| compound | system | method | remark | result |
|---|---|---|---|---|
| β-Si<sub>3</sub>N<sub>4</sub>(0001) with 6.0 NH<sub>2</sub> and 6.0 NH per nm², after adding 5.3 HCl per nm² | one impact of a neutral 25 eV Ar atom, incident along the normal, on a line that passes 1.56 Å from Cl 2.5 Å above the top and 0.60 Å from H 0.7 Å above the top, slab at 0 K, depths below the host's highest atom, negative above it | r2SCAN molecular dynamics | one trajectory, not a mean | instantaneous projectile kinetic energy (t = 1.2 fs) 25.01 eV; instantaneous projectile kinetic energy (t = 7.1 fs) 24.89 eV; instantaneous projectile kinetic energy (t = 13 fs) 24.16 eV; instantaneous projectile kinetic energy (t = 19 fs) 21.61 eV; instantaneous projectile kinetic energy (t = 25.3 fs) 18.32 eV; instantaneous projectile kinetic energy (t = 32.1 fs) 18.13 eV |
| free sheet of graphene | one impact of a neutral 50 eV Ar atom, projectile launched 75° from the normal, aimed to miss one top-layer carbon atom by 1.77 Å and another by 1.39 Å, 0 K substrate, depths taken from the highest host atom, negative above it | r2SCAN molecular dynamics | one trajectory, not a mean | instantaneous projectile kinetic energy (t = 25.9 fs) 49.38 eV; instantaneous projectile kinetic energy (t = 30.1 fs) 49.03 eV; instantaneous projectile kinetic energy (t = 50.7 fs) 45.33 eV; instantaneous projectile kinetic energy (t = 69.2 fs) 44.75 eV; instantaneous projectile kinetic energy (t = 91.2 fs) 45.57 eV; instantaneous projectile kinetic energy (t = 113.1 fs) 45.65 eV |
| MoS<sub>2</sub> monolayer | one impact of a neutral 25 eV F atom, along the surface normal, aim point offset 0.1 Å from the uppermost Mo atom, line of flight 1.77 Å from a top-layer S and 1.80 Å from a second top-layer S, substrate at 0 K, depths positive below the host's highest atom, negative above | r2SCAN molecular dynamics | one trajectory, not a mean | instantaneous projectile kinetic energy (t = 25.1 fs) 2.56 eV; instantaneous projectile kinetic energy (t = 32.8 fs) 8.47 eV; instantaneous projectile kinetic energy (t = 39.5 fs) 8.49 eV; instantaneous projectile kinetic energy (t = 46.4 fs) 8.11 eV; instantaneous projectile kinetic energy (t = 60.6 fs) 7.33 eV; instantaneous projectile kinetic energy (t = 68 fs) 7.16 eV |
| amorphous HfO<sub>2</sub> with an OH surface density of 6.7 per nm² | one impact of a neutral 25 eV Ar atom, incidence: normal, impact parameters: 1.81 Å (H, 0.8 Å deep) and 1.95 Å (O, 1.2 Å deep), slab temperature: 0 K, depth origin: topmost host atom, positive downward | r2SCAN molecular dynamics | the total energy wasn't well conserved; one trajectory, not a mean; a learned potential made the glass | instantaneous projectile kinetic energy (t = 176.4 fs) 10.94 eV |
| rearranged amorphous SiO<sub>2</sub> with F | one impact of a neutral 25 eV H atom, incidence: normal, impact parameters: 0.56 Å (F, 1.4 Å deep) and 0.92 Å (Si, 2.3 Å deep), slab temperature: 0 K, depth origin: topmost host atom, positive downward | r2SCAN molecular dynamics | one trajectory, not a mean; a learned potential made the glass | instantaneous projectile kinetic energy (t = 0.1 fs) 25.02 eV; instantaneous projectile kinetic energy (t = 1 fs) 24.96 eV; instantaneous projectile kinetic energy (t = 2 fs) 24.53 eV; instantaneous projectile kinetic energy (t = 2.9 fs) 22.49 eV; instantaneous projectile kinetic energy (t = 3.9 fs) 15.26 eV; instantaneous projectile kinetic energy (t = 5.1 fs) 16.48 eV |
| monolayer hexagonal BN (h-BN), freestanding | one impact of a neutral 15 eV Ar atom, incident along the normal, aimed at a point 0.1 Å from the middle of the widest gap between the top atoms, on a line that passes 1.35 Å from N at the top and 1.38 Å from B at the top, slab at 0 K, depths below the host's highest atom, negative above it | r2SCAN molecular dynamics | one trajectory, not a mean | instantaneous projectile kinetic energy (t = 1.3 fs) 15.02 eV; instantaneous projectile kinetic energy (t = 8.9 fs) 14.70 eV; instantaneous projectile kinetic energy (t = 16.6 fs) 12.46 eV; instantaneous projectile kinetic energy (t = 26.7 fs) 3.98 eV; instantaneous projectile kinetic energy (t = 62.9 fs) 1.23 eV; instantaneous projectile kinetic energy (t = 87.6 fs) 1.29 eV |
| uncovered MgO(100) substrate | one impact of a neutral 25 eV H atom, θ = 0°, impact parameters 1.09 Å to the topmost O and 1.11 Å to the topmost Mg, T = 0 K, depth z positive into the slab from the highest host atom, z < 0 above it | r2SCAN molecular dynamics | one trajectory, not a mean | instantaneous projectile kinetic energy (t = 0.1 fs) 25.05 eV; instantaneous projectile kinetic energy (t = 1 fs) 25.13 eV; instantaneous projectile kinetic energy (t = 1.9 fs) 25.22 eV; instantaneous projectile kinetic energy (t = 2.9 fs) 24.82 eV; instantaneous projectile kinetic energy (t = 3.8 fs) 22.41 eV; instantaneous projectile kinetic energy (t = 4.8 fs) 20.88 eV |
| Si(100)-2×1 fully covered by Br-Si-Si-Br dimers | one impact of a neutral 25 eV Cl atom, θ = 0°, impact point 0.1 Å from the uppermost Si atom, impact parameter 0.77 Å to an Br at +2.1 Å and 0.10 Å to an Si at 0 Å relative to the top, T<sub>s</sub> = 0 K, depth positive below the highest host atom, negative above | r2SCAN molecular dynamics | one trajectory, not a mean | instantaneous projectile kinetic energy (t = 31.7 fs) 10.11 eV; instantaneous projectile kinetic energy (t = 40.2 fs) 9.87 eV; instantaneous projectile kinetic energy (t = 66.3 fs) 3.51 eV; instantaneous projectile kinetic energy (t = 96 fs) 3.53 eV; instantaneous projectile kinetic energy (t = 110.3 fs) 3.54 eV; instantaneous projectile kinetic energy (t = 139.1 fs) 3.52 eV |
| clean Ru(0001) surface | one impact of a neutral 25 eV F atom, perpendicular impact on a slab at 0 K, lateral offsets of 0.77 Å from an uppermost Ru and 1.30 Å from Ru lying 2.0 Å below the top, depth positive below the highest host atom | r2SCAN molecular dynamics | one trajectory, not a mean | instantaneous projectile kinetic energy (t = 0.5 fs) 27.14 eV; instantaneous projectile kinetic energy (t = 4.3 fs) 28.44 eV; instantaneous projectile kinetic energy (t = 8 fs) 28.28 eV; instantaneous projectile kinetic energy (t = 12.9 fs) 9.46 eV; instantaneous projectile kinetic energy (t = 18.4 fs) 16.90 eV; instantaneous projectile kinetic energy (t = 23.4 fs) 14.79 eV |
| adsorbate-free amorphous InGaZnO<sub>4</sub> | one impact of a neutral 15 eV Ar atom, impinging along the normal, 0.1 Å off the middle of the widest gap between top atoms, lateral distances 1.13 Å to O sitting 1.8 Å below the top and 1.83 Å to Zn sitting 2.4 Å below the top, 0 K slab, depths referenced to the host's top atom (positive below, negative above) | r2SCAN molecular dynamics | the total energy wasn't well conserved; one trajectory, not a mean; a learned potential made the glass | instantaneous projectile kinetic energy (t = 58 fs) 5.56 eV; instantaneous projectile kinetic energy (t = 87.4 fs) 1.92 eV; instantaneous projectile kinetic energy (t = 165.4 fs) 1.76 eV; instantaneous projectile kinetic energy (t = 228.4 fs) 1.78 eV; instantaneous projectile kinetic energy (t = 270.4 fs) 1.74 eV |
| adsorbate-free amorphous Al<sub>2</sub>O<sub>3</sub> | one impact of a neutral 15 eV Ar atom, impinging along the normal, 0.1 Å off the middle of the widest gap between top atoms, lateral distances 0.60 Å to O sitting 1.6 Å below the top and 1.78 Å to Al sitting 1.7 Å below the top, 0 K slab, depths referenced to the host's top atom (positive below, negative above) | r2SCAN molecular dynamics | one trajectory, not a mean; a learned potential made the glass | instantaneous projectile kinetic energy (t = 1.3 fs) 15.03 eV; instantaneous projectile kinetic energy (t = 8.9 fs) 14.88 eV; instantaneous projectile kinetic energy (t = 16.7 fs) 13.28 eV; instantaneous projectile kinetic energy (t = 25.7 fs) 6.70 eV; instantaneous projectile kinetic energy (t = 42.9 fs) 1.93 eV; instantaneous projectile kinetic energy (t = 77.6 fs) 0.27 eV |
| GaN (0001) bearing three Cl atoms for each four Ga atoms of the top layer | one impact of a neutral 15 eV Ar atom, normal impact, aimed 0.1 Å from the top Ga atom, perpendicular distances of the path 1.78 Å to Cl 1.8 Å above the top and 1.85 Å to Cl 1.8 Å above the top, slab temperature 0 K, depth zero at the host's highest atom, positive into the slab, negative above | r2SCAN molecular dynamics | one trajectory, not a mean | instantaneous projectile kinetic energy (t = 46.9 fs) 4.83 eV; instantaneous projectile kinetic energy (t = 63.7 fs) 1.87 eV; instantaneous projectile kinetic energy (t = 142.3 fs) 0.64 eV; instantaneous projectile kinetic energy (t = 206.8 fs) 0.83 eV; instantaneous projectile kinetic energy (t = 293.8 fs) 1.37 eV; instantaneous projectile kinetic energy (t = 344.4 fs) 1.44 eV |